{"compound": "SrCaS4", "space_group": "P2/c", "method": "DFT (PBEsol)", "remark": "without LO-TO splitting", "ω_max(Γ) [cm-1]": 445}